1. Pd3NiAu2 (P4/mmm, No. 123), ferromagnetic: GGA-PBEsol theoretical E_gap 0.00 eV
2. Pb2Ge4SeTe5 (C2/m): r²SCAN theoretical E_gap 0.35 eV
3. Nb2MoReSe8 (P3m1, No. 156), using the Nb2MoReS8 cell parameters: HSE theoretical E_gap 0.00 eV
4. BaZnSb2 (P4/nmm, No. 129), (001)-plane biaxial strain: +2.4%, cell clamped out of plane: HSE12s theoretical E_gap 0.00 eV
5. Cd2SnGeP3As (P1, No. 1): r²SCAN theoretical E_gap 0.75 eV
6. ZrTi5AlSb2 (Amm2, No. 38): r2SCAN+SOC theoretical E_gap 0.00 eV
7. Hf5Pd (Cmmm, No. 65), uniaxially strained by +0.5% along [100]: vdW-DF2 theoretical E_gap 0.00 eV
8. Ca2AgSbS4 (Imma, No. 74), ordered, space group Imma, 62% unlike pairs: LDA (VWN) theoretical E_gap 0.00 eV
9. GeCl2Br2 (C2/c, No. 15), under an applied pressure of 3 GPa: HSE06+D3 theoretical E_gap 4.53 eV
10. UBiTe (P4/nmm, No. 129): HISS theoretical E_gap 0.00 eV
11. C20H28S4 (P-1, No. 2): DD-PBE0 theoretical E_gap 3.66 eV
12. CsCaBi (P4/nmm), at 3 GPa: DD-RSH-CAM theoretical E_gap 2.26 eV